DFT results

With r²SCAN+rVV10, we obtain for a substitutional Ga impurity at the Cd site (site 1 of 2) in Cd3MgTe4 (space group I-42m, No. 121) (on 1 of 12 sublattice sites) a calculated E_gap (HOMO-LUMO) of 0.000 eV.
With LDA, we obtain for a neutral S monovacancy (site 1 of 2) in Pb4S3Se (space group Pmm2, No. 25) (32-atom supercell) a calculated E_gap (HOMO-LUMO) of 0.000 eV.
With HSE06, we obtain for a substitutional Ge impurity at the Sb site (site 5 of 5) in Ga7As2Sb5 (space group Cm, No. 8) (on 1 of 15 sublattice sites) a calculated E_gap (HOMO-LUMO) of 0.000 eV.
With rev-vdW-DF2, we obtain for a neutral Si-on-S antisite (5-fold site) in Ca2SiS4 (space group Ama2, No. 40) (28-atom supercell) a calculated E_gap (HOMO-LUMO) of 0.401 eV.
Calculations on a neutral As-on-In antisite in Ga2InAs3 (space group Pmm2, No. 25) (24-atom supercell) with AM05 yield a calculated E_gap (HOMO-LUMO) of 0.000 eV.
Calculations on I substituting for Se (site 4 of 5) in Hf4ZrS5Se5 (space group P3m1) (1 in 15) with PBEsol yield a calculated E_gap (HOMO-LUMO) of 0.000 eV.
Calculations on a substitutional Ru impurity at the Ag site (site 2 of 2) in Ag3AsS4 (space group Pmn2_1, No. 31) (on 1 of 12 sublattice sites) with PBEsol yield a calculated E_gap (HOMO-LUMO) of 0.000 eV.
With LDA, we obtain for a substitutional Pb impurity at the In site in WZ InAs (on 1 of 24 sublattice sites) a calculated E_gap (HOMO-LUMO) of 0.000 eV.
With RS-DDH, we obtain for a neutral In vacancy (site 3 of 3) in In3Al2P4Sb (space group Cm) (30-atom cell) a calculated E_gap (HOMO-LUMO) of 0.000 eV and a maximum spin magnetic moment on a single atom of 0.465 μB.
With r2SCAN, we obtain for a substitutional Sc impurity at the Zr site in ZrGe2N4 (space group Cc, No. 9) (on 1 of 4 sublattice sites) a calculated E_gap (HOMO-LUMO) of 0.385 eV.
With MGGAC, we obtain for a substitutional Hg impurity at the Li site in LuLiC2O6 (space group R-3, No. 148) (on 1 of 4 sublattice sites) a calculated E_gap (HOMO-LUMO) of 0.613 eV.
Calculations on Sb substituting for Te (4-fold site) in Tl2SnTe5 (space group Fmmm) (1 in 20) with r2SCAN (remark: doubtful: the moment doesn't fit the electron count, so bands are partly filled on this k-mesh) yield a calculated E_gap (HOMO-LUMO) of 0.000 eV.
With PBEsol, we obtain for a neutral P monovacancy (site 1 of 2) in Ga3P2As (space group P6_3mc, No. 186) (36-atom supercell) a calculated E_gap (HOMO-LUMO) of 0.000 eV.
Calculations on AuCuTeSe3 (space group P21/m) with r2SCAN yield a calculated E_gap (HOMO-LUMO) of 0.025 eV.
With TASK, we obtain for PdPb2Cl6 (space group P2_1/c, No. 14) a calculated E_gap (HOMO-LUMO) of 1.886 eV.
With PBEsol, we obtain for Cr substituting for Cu in chalcopyrite CuGaSe2 (space group I-42d) (1 in 8) a calculated E_gap (HOMO-LUMO) of 0.000 eV.
Calculations on a neutral F vacancy in CsClF2 (space group Pnnm) (32-atom cell) with HSE06 yield a calculated E_gap (HOMO-LUMO) of 3.353 eV, a cell spin magnetic moment of 1 μB and a maximum spin magnetic moment on a single atom of 0.465 μB.
Calculations on Hg2BeTe3 (space group P3m1, No. 156) with OFR2 yield a calculated E_gap (HOMO-LUMO) of 0.000 eV.
Calculations on a neutral P monovacancy (site 1 of 8) in AlGa7P8 (space group R3m, No. 160) (48-atom supercell) with r2SCAN yield a calculated E_gap (HOMO-LUMO) of 0.000 eV.
Calculations on In4P3Sb (space group P1) with MS-PBEl yield a calculated E_gap (HOMO-LUMO) of 0.037 eV.
With r²SCAN+rVV10, we obtain for a neutral In monovacancy (site 2 of 2) in Al5In2P4As3 (space group R3m, No. 160) (42-atom supercell) a calculated E_gap (HOMO-LUMO) of 0.000 eV.
Calculations on a neutral Ge interstitial in Sn4GeS4Se (space group Cm, No. 8) (30-atom supercell) with LDA yield a calculated E_gap (HOMO-LUMO) of 0.000 eV.
Calculations on a neutral Mo vacancy (site 1 of 4) in Mo4SSe2Te5 (space group P3m1) (36-atom cell) with r2SCAN yield a calculated E_gap (HOMO-LUMO) of 0.000 eV.
With HSE06, we obtain for a substitutional Cl impurity at the Se site in SnHgCu2S2Se2 (space group Fmm2, No. 42) (Cl doping level: 25%) a calculated E_gap (HOMO-LUMO) of 0.029 eV, a cell spin magnetic moment of 0.994 μB and a maximum spin magnetic moment on a single atom of 0.219 μB.